Simulation summary

We ran HSE06 on r2SCAN+rVV10 geometries on a freestanding anatase (I41/amd) TiO2 (112) slab with 6 cation layers (29 Å² surface cell, 1 HF added to each of the top and bottom faces) (remark: not checked against measurements; sensitive to the arrangement of H) and found that its magnitude of the difference between its faces' vacuum levels is 0.01 eV and its change in ionisation energy from the bare film (from the bulk band edge, mean of both faces) is 0.13 eV. We ran HSE06 on r2SCAN+rVV10 geometries on a free-standing (110) film of 4 cation layers cut from tetragonal (P42/nmc) HfO2 (indexed on a 3.6 × 3.6 × 5.2 Å cell, with 2 H2O taken up on each face per 26 Å² cell) (remark: not checked against measurements; sensitive to the arrangement of H) and found that its magnitude of the difference between its faces' vacuum levels is 0.00 eV. When an M-phase (P21/c) Hf0.5Zr0.5O2 (-111) film with 5 layers of metal ions and vacuum on both sides (44 Å² in-plane cell with alternate Hf and Zr layers, 2 O removed and 2 NH substituted at each of the two surfaces) is calculated with PBEsol on r2SCAN+rVV10 geometries (remark: not checked against measurements; sensitive to the arrangement of H), the magnitude of the difference between its faces' vacuum levels is 0.02 eV. When a freestanding (101)-oriented nonpolar Pbcn ZrO2 thin film with a thickness of 8 cation layers (indexing cell 5.0 Å × 5.6 Å × 5.2 Å, H2O uptake of 3 per 41 Å² per side) is calculated with r2SCAN+rVV10 (remark: not checked against measurements; the Pbcn crystal isn't quite a minimum; sensitive to the arrangement of H), the magnitude of the difference between its faces' vacuum levels is 0.00 eV. We ran LDA on r2SCAN+rVV10 geometries on a free-standing (001) film of 6 cation layers cut from θ (C2/m) Al2O3 (indexed on a 11.8 × 2.9 × 5.6 Å cell, 2×1 cell, with 3 HF taken up on each face per 34 Å² cell) (remark: not checked against measurements; some molecules are loosely bound and turn easily; sensitive to the arrangement of H) and found that its magnitude of the difference between its faces' vacuum levels is 0.01 eV. We ran LDA on r2SCAN+rVV10 geometries on a free-standing rock-salt (Fm-3m) MgO(110) slab with 10 cation layers (2×2 surface supercell (50 Å²), each surface carrying 2 substitutional NH on O sites) (remark: not checked against measurements; sensitive to the arrangement of H) and found that its magnitude of the difference between its faces' vacuum levels is 0.22 eV. We ran r2SCAN+rVV10 on free-standing wz-ZnO(11-20) (bulk space group P6_3mc, thickness of 10 cation layers) (29 Å² surface cell, 4 H2O added to each of the top and bottom faces) (remark: not checked against measurements; some molecules are loosely bound and turn easily; sensitive to the arrangement of H) and found that its magnitude of the difference between its faces' vacuum levels is 0.00 eV and its change in ionisation energy from the bare film (from the bulk band edge, mean of both faces) is 0.14 eV. When a free-standing (0001) film of 6 cation layers cut from α (corundum, R-3c) Ga2O3 (indexed on a 5.0 × 5.0 × 13.4 Å cell, with 1 H2O taken up on each face per 22 Å² cell) is calculated with r2SCAN on r2SCAN+rVV10 geometries (remark: not checked against measurements; sensitive to the arrangement of H), the magnitude of the difference between its faces' vacuum levels is 0.01 eV. When a free-standing (01-11) film of 6 cation layers cut from hexagonal (P-3m1) La2O3 (indexed with a = 3.9 Å, b = 3.9 Å, c = 6.1 Å, (2×1) slab, each surface with 1 adsorbed NH3 per 55 Å²) is calculated with r2SCAN on r2SCAN+rVV10 geometries (remark: not checked against measurements; sensitive to the arrangement of H), the magnitude of the difference between its faces' vacuum levels is 0.00 eV.